## HfSiS (P4/nmm, No. 129)
r2SCAN results
u_rms of Hf along c at 298 K: 0.057 Å
Hf RMS displacement ⊥ c at 298 K: 0.056 Å
u_rms of Si along c at 298 K: 0.065 Å
Si RMS displacement ⊥ c at 298 K: 0.063 Å
u_rms of S along c at 298 K: 0.067 Å
S RMS displacement ⊥ c at 298 K: 0.063 Å

## CdSb2 (I4_122, No. 98)
r2SCAN+rVV10 results
u_rms of Cd along c at 298 K: 0.126 Å
Cd RMS displacement ⊥ c at 298 K: 0.175 Å
u_rms of Sb along c at 298 K: 0.119 Å
Sb RMS displacement ⊥ c at 298 K: 0.119 Å

## Ca4OCl6 (P6_3mc, No. 186)
r2SCAN results
u_rms of Ca along c at 298 K: 0.111 Å
Ca RMS displacement ⊥ c at 298 K: 0.123 Å
u_rms of O along c at 298 K: 0.098 Å
O RMS displacement ⊥ c at 298 K: 0.098 Å
u_rms of Cl along c at 298 K: 0.124 Å
Cl RMS displacement ⊥ c at 298 K: 0.124 Å

## chromium titanium aluminum carbide (P6_3/mmc, No. 194)
r2SCAN results
u_rms of C along c at 298 K: 0.062 Å
C RMS displacement ⊥ c at 298 K: 0.058 Å

## MgGaAlTe4 (I-4, No. 82)
r2SCAN+rVV10 results
u_rms of Te along c at 298 K: 0.117 Å
Te RMS displacement ⊥ c at 298 K: 0.118 Å

## Cu2GaF6 (Pnnm)
r2SCAN results
square root of the a-axis mean-square displacement of Cu at 298 K: 0.127 Å
r.m.s. amplitude of vibration of copper parallel to the b axis at 298 K: 0.115 Å
u_rms of Cu along c at 298 K: 0.097 Å
square root of the a-axis mean-square displacement of Ga at 298 K: 0.114 Å
r.m.s. amplitude of vibration of gallium parallel to the b axis at 298 K: 0.090 Å
u_rms of Ga along c at 298 K: 0.090 Å

## Ba3In2P4 (Pnnm, No. 58)
r2SCAN+rVV10 results
square root of the a-axis mean-square displacement of Ba at 298 K: 0.126 Å
r.m.s. amplitude of vibration of barium parallel to the b axis at 298 K: 0.107 Å
u_rms of Ba along c at 298 K: 0.094 Å
square root of the a-axis mean-square displacement of In at 298 K: 0.102 Å
r.m.s. amplitude of vibration of indium parallel to the b axis at 298 K: 0.090 Å
u_rms of In along c at 298 K: 0.099 Å

## Ba2CuO2Cl (R-3m, No. 166)
r2SCAN results
u_rms of Cl along c at 298 K: 0.122 Å
Cl RMS displacement ⊥ c at 298 K: 0.142 Å

## neodymium(III) telluride (Pnma, No. 62)
r2SCAN+rVV10 results
square root of the a-axis mean-square displacement of Nd at 298 K: 0.091 Å
r.m.s. amplitude of vibration of neodymium parallel to the b axis at 298 K: 0.086 Å
u_rms of Nd along c at 298 K: 0.103 Å
square root of the a-axis mean-square displacement of Te at 298 K: 0.092 Å
r.m.s. amplitude of vibration of tellurium parallel to the b axis at 298 K: 0.095 Å
u_rms of Te along c at 298 K: 0.097 Å

## Cs3Fe2S4 (Pnma, No. 62)
r2SCAN+rVV10 results
square root of the a-axis mean-square displacement of Cs at 298 K: 0.149 Å
r.m.s. amplitude of vibration of cesium parallel to the b axis at 298 K: 0.166 Å
u_rms of Cs along c at 298 K: 0.161 Å
square root of the a-axis mean-square displacement of Fe at 298 K: 0.116 Å
r.m.s. amplitude of vibration of iron parallel to the b axis at 298 K: 0.103 Å
u_rms of Fe along c at 298 K: 0.117 Å

## RbP4N7 (Pnma, No. 62)
r2SCAN results
square root of the a-axis mean-square displacement of N at 298 K: 0.076 Å
r.m.s. amplitude of vibration of nitrogen parallel to the b axis at 298 K: 0.071 Å
u_rms of N along c at 298 K: 0.072 Å

## AgAuS4 (P2/c)
r2SCAN results
square root of the a-axis mean-square displacement of S at 298 K: 0.105 Å
r.m.s. amplitude of vibration of sulfur parallel to the b axis at 298 K: 0.126 Å
u_rms of S along c at 298 K: 0.102 Å

## K3Ca2UO6 (C2/m, No. 12)
r2SCAN+U results
square root of the a-axis mean-square displacement of K at 298 K: 0.119 Å
r.m.s. amplitude of vibration of potassium parallel to the b axis at 298 K: 0.114 Å
u_rms of K along c at 298 K: 0.104 Å
square root of the a-axis mean-square displacement of Ca at 298 K: 0.073 Å
r.m.s. amplitude of vibration of calcium parallel to the b axis at 298 K: 0.072 Å
u_rms of Ca along c at 298 K: 0.088 Å

## Ba2CuF6 (Cmce)
r2SCAN results
square root of the a-axis mean-square displacement of F at 298 K: 0.128 Å
r.m.s. amplitude of vibration of fluorine parallel to the b axis at 298 K: 0.128 Å
u_rms of F along c at 298 K: 0.144 Å

## RbKHg2As2 (P-3m1, No. 164)
r2SCAN+rVV10 results
u_rms of Rb along c at 298 K: 0.132 Å
Rb RMS displacement ⊥ c at 298 K: 0.150 Å
u_rms of K along c at 298 K: 0.133 Å
K RMS displacement ⊥ c at 298 K: 0.149 Å
u_rms of Hg along c at 298 K: 0.137 Å
Hg RMS displacement ⊥ c at 298 K: 0.120 Å

## ZnSiAsP (Cc, No. 9)
r2SCAN results
square root of the a-axis mean-square displacement of As at 298 K: 0.079 Å
r.m.s. amplitude of vibration of arsenic parallel to the b axis at 298 K: 0.080 Å
u_rms of As along c at 298 K: 0.083 Å
square root of the a-axis mean-square displacement of P at 298 K: 0.079 Å
r.m.s. amplitude of vibration of phosphorus parallel to the b axis at 298 K: 0.080 Å
u_rms of P along c at 298 K: 0.077 Å

## Hf2TiNi2Rh2As4 (Pm)
r2SCAN results
square root of the a-axis mean-square displacement of As at 298 K: 0.072 Å
r.m.s. amplitude of vibration of arsenic parallel to the b axis at 298 K: 0.070 Å
u_rms of As along c at 298 K: 0.074 Å

## Hf(CN2)2 (Pbcn)
r2SCAN results
square root of the a-axis mean-square displacement of N at 298 K: 0.104 Å
r.m.s. amplitude of vibration of nitrogen parallel to the b axis at 298 K: 0.132 Å
u_rms of N along c at 298 K: 0.128 Å

## NaZnF3 (Pnma)
r2SCAN results
square root of the a-axis mean-square displacement of F at 298 K: 0.113 Å
r.m.s. amplitude of vibration of fluorine parallel to the b axis at 298 K: 0.119 Å
u_rms of F along c at 298 K: 0.114 Å

## Sr2Cu2ZrS5 (C2/m)
r2SCAN results
square root of the a-axis mean-square displacement of Sr at 298 K: 0.107 Å
r.m.s. amplitude of vibration of strontium parallel to the b axis at 298 K: 0.087 Å
u_rms of Sr along c at 298 K: 0.148 Å
square root of the a-axis mean-square displacement of Cu at 298 K: 0.107 Å
r.m.s. amplitude of vibration of copper parallel to the b axis at 298 K: 0.118 Å
u_rms of Cu along c at 298 K: 0.102 Å

## tricopper silicide (Pmmn, No. 59)
r2SCAN results
square root of the a-axis mean-square displacement of Cu at 298 K: 0.083 Å
r.m.s. amplitude of vibration of copper parallel to the b axis at 298 K: 0.087 Å
u_rms of Cu along c at 298 K: 0.087 Å
square root of the a-axis mean-square displacement of Si at 298 K: 0.072 Å
r.m.s. amplitude of vibration of silicon parallel to the b axis at 298 K: 0.078 Å
u_rms of Si along c at 298 K: 0.083 Å

## ScMo2O7F (P2/c, No. 13)
r2SCAN results
square root of the a-axis mean-square displacement of O at 298 K: 0.106 Å
r.m.s. amplitude of vibration of oxygen parallel to the b axis at 298 K: 0.091 Å
u_rms of O along c at 298 K: 0.086 Å
square root of the a-axis mean-square displacement of F at 298 K: 0.068 Å
r.m.s. amplitude of vibration of fluorine parallel to the b axis at 298 K: 0.134 Å
u_rms of F along c at 298 K: 0.133 Å

## CuAlTeS (I2_12_12_1, No. 24)
r2SCAN results
square root of the a-axis mean-square displacement of Te at 298 K: 0.093 Å
r.m.s. amplitude of vibration of tellurium parallel to the b axis at 298 K: 0.099 Å
u_rms of Te along c at 298 K: 0.096 Å
square root of the a-axis mean-square displacement of S at 298 K: 0.096 Å
r.m.s. amplitude of vibration of sulfur parallel to the b axis at 298 K: 0.097 Å
u_rms of S along c at 298 K: 0.098 Å

## Ba8V7O22 (C2/m, No. 12)
r2SCAN+U results
square root of the a-axis mean-square displacement of O at 298 K: 0.109 Å
r.m.s. amplitude of vibration of oxygen parallel to the b axis at 298 K: 0.118 Å
u_rms of O along c at 298 K: 0.098 Å

## Sc6ReO12 (R-3, No. 148)
r2SCAN results
u_rms of Sc along c at 298 K: 0.068 Å
Sc RMS displacement ⊥ c at 298 K: 0.073 Å
u_rms of Re along c at 298 K: 0.054 Å
Re RMS displacement ⊥ c at 298 K: 0.053 Å
u_rms of O along c at 298 K: 0.074 Å
O RMS displacement ⊥ c at 298 K: 0.084 Å

## CaAgBi (P6_3mc, No. 186)
r2SCAN+rVV10 results
u_rms of Ca along c at 298 K: 0.108 Å
Ca RMS displacement ⊥ c at 298 K: 0.116 Å
u_rms of Ag along c at 298 K: 0.152 Å
Ag RMS displacement ⊥ c at 298 K: 0.117 Å
u_rms of Bi along c at 298 K: 0.100 Å
Bi RMS displacement ⊥ c at 298 K: 0.096 Å

## BaMg2Ge2 (I4/mmm, No. 139)
r2SCAN results
u_rms of Ba along c at 298 K: 0.101 Å
Ba RMS displacement ⊥ c at 298 K: 0.100 Å
u_rms of Mg along c at 298 K: 0.101 Å
Mg RMS displacement ⊥ c at 298 K: 0.100 Å
u_rms of Ge along c at 298 K: 0.090 Å
Ge RMS displacement ⊥ c at 298 K: 0.096 Å

## PtGeSe4 (C2/m, No. 12)
r2SCAN+rVV10 results
square root of the a-axis mean-square displacement of Se at 298 K: 0.093 Å
r.m.s. amplitude of vibration of selenium parallel to the b axis at 298 K: 0.082 Å
u_rms of Se along c at 298 K: 0.082 Å

## delta-GeS2 (I41/acd)
r2SCAN+rVV10 results
u_rms of Ge along c at 298 K: 0.113 Å
Ge RMS displacement ⊥ c at 298 K: 0.109 Å
u_rms of S along c at 298 K: 0.135 Å
S RMS displacement ⊥ c at 298 K: 0.127 Å

## MnGa2MoO6 (C2/c)
r2SCAN+U results
square root of the a-axis mean-square displacement of Mo at 298 K: 0.064 Å
r.m.s. amplitude of vibration of molybdenum parallel to the b axis at 298 K: 0.059 Å
u_rms of Mo along c at 298 K: 0.058 Å
square root of the a-axis mean-square displacement of O at 298 K: 0.085 Å
r.m.s. amplitude of vibration of oxygen parallel to the b axis at 298 K: 0.081 Å
u_rms of O along c at 298 K: 0.077 Å

## rhombohedral cuprous ferrite
r2SCAN+U results
u_rms of Cu along c at 298 K: 0.064 Å
Cu RMS displacement ⊥ c at 298 K: 0.129 Å
u_rms of Fe along c at 298 K: 0.086 Å
Fe RMS displacement ⊥ c at 298 K: 0.066 Å
u_rms of O along c at 298 K: 0.068 Å
O RMS displacement ⊥ c at 298 K: 0.079 Å

## Rb2PbThSe4 (P2/m)
r2SCAN+rVV10 results
square root of the a-axis mean-square displacement of Th at 298 K: 0.093 Å
r.m.s. amplitude of vibration of thorium parallel to the b axis at 298 K: 0.081 Å
u_rms of Th along c at 298 K: 0.098 Å
square root of the a-axis mean-square displacement of Se at 298 K: 0.108 Å
r.m.s. amplitude of vibration of selenium parallel to the b axis at 298 K: 0.104 Å
u_rms of Se along c at 298 K: 0.106 Å